Simulation summary

Hf2TiTe6 (space group P-3m1), (0001) biaxial strain, ε = -2% by r2SCAN+D3(BJ) -> average DOS within approximately ±0.2 eV of the Fermi level 0.312 states/eV per atom, strain energy 7.883 meV per atom, avg. in-plane stress (+ = tension) -2.024 GPa
GaAlSe2 (space group Pnma), on the lattice of GaAlTe2 by HSE (remark: doubtful: a control may not isolate what it is meant to, or may not be quite as described) -> calculated minimum direct energy gap 2.240 eV
La2RuPd (space group Amm2) by PET-OMat-S (machine-learned potential) (remark: without LO-TO splitting) -> highest-frequency Γ mode without LO–TO splitting 133 1/cm
Ta2VCo2Cu (space group C2/m) by HSEsol -> atomic volume 12.8 Å³ per atom
FeNi5Te6 (space group R-3) by SevenNet-0 (machine-learned potential) -> incompressibility 107 GPa
PtZnAu2 (space group I4/mmm) by r²SCAN -> atomic volume 16.1 Å³ per atom
Hf2B (space group R-3m) by DFT-LDA -> formation energy from the elements -0.52 eV/atom
MoNiAl2 (space group Fm-3m) by GGA-PBEsol -> incompressibility 170 GPa